Simulation summary

1. gas-phase abstraction Ru(C2H5)Cp(CO)2 + NH2 → Ru(CH3CH)Cp(CO)2 + NH3: PBE0-D3(BJ)//ωB97X-D3(BJ) (remark: the same calculation in ωB97M-V missed its lab check on transition metals' reaction enthalpies) enthalpy of reaction at 298 K -46.6 kJ mol⁻¹
2. monoclinic ZrO2 (P21/c), C on O's site next to a vacancy of O, charge -1, spin 1/2, on the O site with 4 Zr at a mean 2.21 Å and the O site with 3 Zr at a mean 2.09 Å, about C1 symmetry, nucleus: Zr with 6 O at 2.10 to 2.30 Å and 1 C at 2.19 Å, 6.19 Å from the atom with the most spin: PBEsol on HSE06 geometries (remark: hardly checked against measurements for such a metal; the orbital term is left out, and may be large; the isotropic part lacks core polarization) ⁹¹Zr anisotropic hyperfine coupling constant b (A∥ = a + 2b) -1.43 MHz
3. Ga-terminated GaAs(001)/Al2O3 heterostructure, O atom (bonded to 4 Al at 1.82 to 1.94 Å; 5.8 Å into the amorphous Al2O3 from the interface) in a stack: hybrid DFT (HSE06) (remark: one small model of the interface) IAO atomic charge of oxygen in the electronic ground state -0.86 e
4. initially bare anatase TiO2(101), after adsorbing 3.4 HBr per nm², 1.16 nm² cell: r2SCAN+rVV10 N_broken (back bonds, per cell) 0.0